Simulation summary

r2SCAN predicts that hexagonal BGaNi$_{3}$ in P6$_{3}$/mmc has an ε″ (interband, 3 eV) of 9.2 and an ε″ (interband, 5 eV) of 12.
r2SCAN+rVV10 gives monoclinic C$_{5}$H$_{6}$ClN$_{3}$O in P2$_{1}$/c a N 2p PDOS per atom integrated over occupied states of 3.9, a DOS-weighted average of E − E$_{VBM}$ over occupied N 2p states of -4.58 eV, a Cl 3p PDOS per atom integrated over occupied states of 5.1 and a DOS-weighted average of E − E$_{VBM}$ over occupied Cl 3p states of -3.63 eV.
r2SCAN gives tetragonal HfRu$_{2}$Sn in P4/mmm a formation energy of -0.62 eV/atom.
r2SCAN predicts that Ca8PtIn2 in C2/m has a B$_{0}$ of 29 GPa.
r2SCAN gives tetragonal Ir$_{2}$LaRh$_{4}$ in I4/mmm a calculated band gap in the presence of spin-orbit coupling of 0.00 eV.
r2SCAN predicts that moskvinite KNa$_{2}$O$_{15}$Si$_{6}$Y has a nearest-neighbour bond length d(Si–O) of 1.58 angstrom, a nearest-neighbour bond length d(Y–O) of 2.23 angstrom, a nearest-neighbour bond length d(Na–O) of 2.31 angstrom and a nearest-neighbour bond length d(K–O) of 2.79 angstrom.
r2SCAN gives orthorhombic O$_{24}$PSi$_{5}$YZr$_{5}$ in C222 a ΔE$_{hull}$ of 18 meV atom⁻¹, an energy of cohesion of 6.93 eV/atom and a density of 4.56 g/cm^3.
r2SCAN predicts that orthorhombic B$_{3}$Mn$_{4}$ in Pnma has an orbital-resolved DOS at E$_{F}$ for Mn 3d (eV⁻¹ per Mn atom) of 0.62 and an orbital-resolved DOS at E$_{F}$ for B 2p (eV⁻¹ per B atom) of 0.12.
r2SCAN predicts that orthorhombic Ca$_{2}$Ni$_{5}$Zn$_{5}$ in Pmmm has an ε″ (interband, 3 eV) of 11 and an ε″ (interband, 5 eV) of 4.5.
r2SCAN+U gives Ca2YWO6 in C2/m an Y 4d PDOS per atom integrated over occupied states of 1.3, a DOS-weighted average of E − E$_{VBM}$ over occupied Y 4d states of -4.67 eV, a W 5d PDOS per atom integrated over occupied states of 3.2, a DOS-weighted average of E − E$_{VBM}$ over occupied W 5d states of -5.26 eV, an O 2p PDOS per atom integrated over occupied states of 5.1 and a DOS-weighted average of E − E$_{VBM}$ over occupied O 2p states of -4.09 eV.
HSE06 gives tetragonal NiPd$_{2}$Pt in P4mm a calculated bandgap of 0.00 eV.
r2SCAN+rVV10 predicts that monoclinic AgNb$_{2}$Te$_{4}$ in Pm has an orbital-resolved DOS at E$_{F}$ for Ag 4d (eV⁻¹ per Ag atom) of 0.085, an orbital-resolved DOS at E$_{F}$ for Nb 4d (eV⁻¹ per Nb atom) of 0.87, an orbital-resolved DOS at E$_{F}$ for Te 5s (eV⁻¹ per Te atom) of 0.010 and an orbital-resolved DOS at E$_{F}$ for Te 5p (eV⁻¹ per Te atom) of 0.27.